{"compound": "atomic Cl adsorbed on chlorinated α-Al2O3(0001), with 5.1 terminal Cl and 5.1 bridging OH per nm²", "system": "coverage of 0.73 × 10¹⁴ cm⁻²", "method": "r2SCAN+rVV10", "shortest Cl(ads)–Cl(surf) bond [Å]": 2.69, "length of the shortest O-H···Cl H-bond, measured from the surface H atom to the acceptor [Å]": 1.95}